DFT results

- La3Cu3BiSb3 in R3c, temperature: 900, carriers: holes, doping: 19: r²SCAN effective polar optical phonon energy 16 meV, longitudinal modulus M passed to AMSET 136 GPa
- LiAl3SiAs2 in P3m1, #156, temperature: 300, carriers: holes, doping: 19: r²SCAN effective polar optical phonon energy 45 meV, longitudinal modulus M passed to AMSET 137 GPa
- TlCu3S2 in C2/m, #12: phonons at Γ and the response to a field (r2SCAN) effective polar optical phonon energy 11 meV
- β′-MoO3 in P21/c, temperature: 900, bands: hse06, carriers: electrons, doping: 19: phonons at Γ and the response to a field (r2SCAN) effective polar optical phonon energy 79 meV
- In2SnSe4 in P-3m1, #164, temperature: 600, bands: hse06, carriers: holes, doping: 19: phonons at Γ and the response to a field (r2SCAN) effective polar optical phonon energy 18 meV
- ThIrSb in F-43m, #216, temperature: 900, carriers: holes, doping: 19: r²SCAN effective polar optical phonon energy 13 meV, longitudinal modulus M passed to AMSET 186 GPa
- LiAl3SnSb2 in Imm2, #44, temperature: 300, carriers: holes, doping: 19: r²SCAN effective polar optical phonon energy 35 meV, longitudinal modulus M passed to AMSET 98 GPa
- AuInO2 in R-3m, temperature: 300, carriers: electrons, doping: 19: r²SCAN effective polar optical phonon energy 55 meV, longitudinal modulus M passed to AMSET 188 GPa